Calculated properties

According to LC-ωPBE-D3(BJ)/SMD//B3LYP-D4, the aqueous cleavage of the Si-O bond of SiF3-OPO(OH)2 (a cluster model of phosphosilicate glass) by HF with H3O⁺ (3 further explicit waters, etchant at 1 mol/L, its parts already together, associative path) (remark: this method missed its lab check) has a Gibbs energy of the first intermediate relative to the separated reactants (adduct, 25 °C) of -29.7 kJ/mol. At the r²SCAN-D4/SMD//B3LYP-D4 level, the wet-etch step in which H3PO4 in water breaks the Si-O bond of the SiO2 cluster model Si(OSiH3)(OH)F-OSiH3 (with 3 extra explicit water molecules and 1 M etchant, via an associative route) (remark: this method missed its lab check; a structure keeps a stray imaginary mode) shows a Gibbs energy of the first intermediate relative to the separated reactants (adduct, 25 °C) of 27.8 kJ/mol. According to ωB97M-V/C-PCM//B3LYP-D4, aqueous-phase rupture of the Ga–N linkage in Ga(OH)2(H2O)-NHGa(OH)2(H2O), a cluster mimicking GaN, by a pair of HF molecules (3 extra explicit H2O, [preassociated etchant] = 1 M, via initial coordination of the entering group to the metal) (remark: this method missed its lab check; includes the metal's uptake of water; the metal may hold too few waters; forms with a further bridge, which can be much lower, were left out) has a Gibbs energy of the first intermediate relative to the separated reactants (with the bond whole and a new group other than water on the metal, 25 °C) of -43.7 kJ/mol and a Gibbs energy of the second transition state relative to the separated reactants (Ga-F forms, 25 °C) of -20.2 kJ/mol. According to r²SCAN-D4/SMD//B3LYP-D4, Si-H scission by OH⁻ (aq., Si(OSiH3)3-H cluster for native Si oxide) (with 3 extra explicit water molecules and 1 M etchant, via an associative route) (remark: this method missed its lab check) has a Gibbs energy of the first intermediate relative to the separated reactants (adduct, 25 °C) of 4.3 kJ/mol and a Gibbs energy of the second intermediate relative to the separated reactants (with the bond broken and a new group on the center, 25 °C) of 7.0 kJ/mol. According to LC-ωPBE-D3(BJ)/SMD//B3LYP-D4, the aqueous cleavage of the Si-Si bond of SiHF2-SiH3 (a cluster model of silicon) by NH2O⁻ (3 further explicit waters, etchant at 1 mol/L, associative path) (remark: this method missed its lab check) has a Gibbs energy of the first intermediate relative to the separated reactants (adduct, 25 °C) of -60.5 kJ/mol, a Gibbs energy of the second intermediate relative to the separated reactants (adduct, 25 °C) of -9.1 kJ/mol, a Gibbs energy of the third intermediate relative to the separated reactants (adduct, 25 °C) of -31.6 kJ/mol, a Gibbs energy of the fourth transition state relative to the separated reactants (Si-Si breaks, 25 °C) of -7.6 kJ/mol, a Gibbs energy of the fourth intermediate relative to the separated reactants (with the bond broken and a new group on the center, 25 °C) of -40.8 kJ/mol and a Gibbs energy of the fifth transition state relative to the separated reactants (H transfer, 25 °C) of -40.9 kJ/mol. At the r²SCAN-D4/SMD//B3LYP-D4 level, the aqueous cleavage of the Si-Si bond of SiF3-SiH2PH2 (a cluster model of phosphorus-doped silicon) by OH⁻ (with 3 extra explicit water molecules and 1 M etchant, via an associative route) (remark: this method missed its lab check) shows a Gibbs energy of the first intermediate relative to the separated reactants (adduct, 25 °C) of -65.2 kJ/mol, a Gibbs energy of the second transition state relative to the separated reactants (Si-Si breaks, 25 °C) of -0.3 kJ/mol, a Gibbs energy of the second intermediate relative to the separated reactants (with the bond broken and a new group on the center, 25 °C) of -17.7 kJ/mol and a Gibbs energy of the product complex relative to the separated reactants (25 °C) of -170.8 kJ/mol. According to LC-ωPBE-D3(BJ)/SMD//B3LYP-D4, the aqueous cleavage of the Si-C bond of SiF3-CF3 (a cluster model of a low-k film, as made or after a plasma) by HF2⁻ (3 further explicit waters, etchant at 1 mol/L, associative path) (remark: this method missed its lab check) has a Gibbs energy of the first intermediate relative to the separated reactants (adduct, 25 °C) of -65.9 kJ/mol, a Gibbs energy of the second transition state relative to the separated reactants (Si-F forms and 2 H transfers, 25 °C) of -55.5 kJ/mol, a Gibbs energy of the second intermediate relative to the separated reactants (adduct, 25 °C) of -90.1 kJ/mol, a Gibbs energy of the third transition state relative to the separated reactants (Si-C breaks and 2 H transfers, 25 °C) of 25.9 kJ/mol and a Gibbs energy of the product complex relative to the separated reactants (25 °C) of -197.5 kJ/mol. At the ωB97M-V/C-PCM//B3LYP-D4 level, Si-Ge bond breaking by F⁻(aq) in SiGe modeled as a SiF3-Ge(SiH3)3 cluster (with 3 extra explicit water molecules and 1 M etchant, via an associative route) (remark: this method missed its lab check) shows a Gibbs energy of the first intermediate relative to the separated reactants (adduct, 25 °C) of -26.9 kJ/mol, a Gibbs energy of the second transition state relative to the separated reactants (Si-O forms, 25 °C) of -16.3 kJ/mol, a Gibbs energy of the second intermediate relative to the separated reactants (adduct, 25 °C) of -22.1 kJ/mol, a Gibbs energy of the third transition state relative to the separated reactants (Si-Ge breaks, 25 °C) of -7.9 kJ/mol, a Gibbs energy of the third intermediate relative to the separated reactants (with the bond broken and a new group on the center, 25 °C) of -21.8 kJ/mol and a Gibbs energy of the fourth intermediate relative to the separated reactants (with the bond broken and a new group on the center, 25 °C) of -14.9 kJ/mol. According to ωB97M-V/SMD//B3LYP-D4, the aqueous-phase reaction SiF3-Si(SiH3)(GeH3)2 + F⁻ (Si–Si cleavage, SiGe cluster model) (with 3 extra explicit water molecules and 1 M etchant, via an associative route) (remark: this method missed its lab check) has a Gibbs energy of the first intermediate relative to the separated reactants (adduct, 25 °C) of -26.8 kJ/mol, a Gibbs energy of the second transition state relative to the separated reactants (Si-O forms, 25 °C) of -4.6 kJ/mol, a Gibbs energy of the second intermediate relative to the separated reactants (adduct, 25 °C) of -15.9 kJ/mol, a Gibbs energy of the third transition state relative to the separated reactants (Si-Si breaks and H transfer, 25 °C) of 21.0 kJ/mol, a Gibbs energy of the third intermediate relative to the separated reactants (with the bond broken and a new group on the center, 25 °C) of 5.0 kJ/mol and a Gibbs energy of the product complex relative to the separated reactants (25 °C) of -119.2 kJ/mol. According to r²SCAN-D4/SMD//B3LYP-D4, HF2⁻-mediated Ge–O bond cleavage in the GeF3-OSi(OH)3 cluster model of germanium silicate in aqueous solution (with 3 extra explicit water molecules and 1 M etchant, via an associative route) (remark: this method missed its lab check) has a Gibbs energy of the first intermediate relative to the separated reactants (adduct, 25 °C) of -73.8 kJ/mol, a Gibbs energy of the second transition state relative to the separated reactants (Ge-O forms, 25 °C) of -59.3 kJ/mol, a Gibbs energy of the second intermediate relative to the separated reactants (adduct, 25 °C) of -93.8 kJ/mol, a Gibbs energy of the third transition state relative to the separated reactants (3 H transfers, 25 °C) of -86.1 kJ/mol, a Gibbs energy of the third intermediate relative to the separated reactants (adduct, 25 °C) of -86.0 kJ/mol and a Gibbs energy of the fourth transition state relative to the separated reactants (Ge-O breaks, 25 °C) of -53.8 kJ/mol. According to LC-ωPBE-D3(BJ)/SMD//B3LYP-D4, Ga–As bond oxidation in Ga(OH)2(H2O)-AsH2 (GaAs cluster model) by aqueous Br2 (3 extra explicit H2O, [etchant] = 1 M, multistep oxidation pathway) (remark: this method missed its lab check; includes the metal's uptake of water; the metal may hold too few waters) has a Gibbs energy of the first intermediate relative to the separated reactants (with the bond whole and no new group other than water on the metal after the oxidant has split, 25 °C) of -162.1 kJ/mol. At the LC-ωPBE-D3(BJ)/SMD//B3LYP-D4 level, Ge–Sn bond oxidation in GeF3-SnH3 (GeSn cluster model) by aqueous H2O2 (3 extra explicit H2O, [etchant] = 1 M, multistep oxidation pathway) (remark: this method missed its lab check) shows a Gibbs energy of the first intermediate relative to the separated reactants (adduct, 25 °C) of 34.2 kJ/mol, a Gibbs energy of the second transition state relative to the separated reactants (Sn-O forms, Ge-Sn breaks and Ge-O breaks, 25 °C) of 92.1 kJ/mol, a Gibbs energy of the second intermediate relative to the separated reactants (with the bond broken and nothing in its place, 25 °C) of 42.7 kJ/mol, a Gibbs energy of the third transition state relative to the separated reactants (Sn-O forms and Sn-O breaks, 25 °C) of 80.3 kJ/mol and a Gibbs energy of the third intermediate relative to the separated reactants (with the bond broken and nothing in its place, 25 °C) of 54.7 kJ/mol. According to PBE0-D3(BJ)/SMD//B3LYP-D4, the wet-etch step in which HF in water breaks the Si-Ge bond of the SiGe cluster model SiH(GeH3)F-GeH3 (with 3 extra explicit water molecules and 1 M etchant, via an associative route) (remark: this method missed its lab check) has a Gibbs energy of the first intermediate relative to the separated reactants (adduct, 25 °C) of 33.3 kJ/mol. According to ωB97M-V/C-PCM//B3LYP-D4, the aqueous cleavage of the Ga-P bond of GaCl2(H2O)-PH2 (a cluster model of GaP) by HCl (3 further explicit waters, etchant at 1 mol/L, its parts already together, a path on which the metal first binds the new group) (remark: this method missed its lab check; includes the metal's uptake of water; the metal may hold too few waters) has a Gibbs energy of the first intermediate relative to the separated reactants (with the bond whole and no new group other than water on the metal, 25 °C) of -23.1 kJ/mol. At the r²SCAN-D4/SMD//B3LYP-D4 level, HF2⁻-mediated Ge–O bond scission in the GeO2 model cluster Ge(OH)F2-OGe(OH)3 in water (with 3 extra explicit water molecules and 1 M etchant, via an associative route) (remark: this method missed its lab check) shows a Gibbs energy of the first intermediate relative to the separated reactants (adduct, 25 °C) of -25.7 kJ/mol, a Gibbs energy of the second transition state relative to the separated reactants (Ge-F forms and H transfer, 25 °C) of -16.9 kJ/mol, a Gibbs energy of the second intermediate relative to the separated reactants (adduct, 25 °C) of -49.4 kJ/mol, a Gibbs energy of the third transition state relative to the separated reactants (Ge-O breaks, 25 °C) of -27.7 kJ/mol and a Gibbs energy of the third intermediate relative to the separated reactants (adduct, 25 °C) of -50.3 kJ/mol. At the PBE0-D3(BJ)/SMD//B3LYP-D4 level, the aqueous-phase reaction SiF3-Si(SiH3)2GeH3 + F⁻ (Si–Si cleavage, SiGe cluster model) (with 3 extra explicit water molecules and 1 M etchant, via an associative route) (remark: this method missed its lab check) shows a Gibbs energy of the first intermediate relative to the separated reactants (adduct, 25 °C) of -18.3 kJ/mol, a Gibbs energy of the second transition state relative to the separated reactants (Si-O forms, 25 °C) of 7.9 kJ/mol, a Gibbs energy of the second intermediate relative to the separated reactants (adduct, 25 °C) of -5.0 kJ/mol, a Gibbs energy of the third intermediate relative to the separated reactants (with the bond broken and a new group on the center, 25 °C) of 5.4 kJ/mol and a Gibbs energy of the product complex relative to the separated reactants (25 °C) of -95.2 kJ/mol.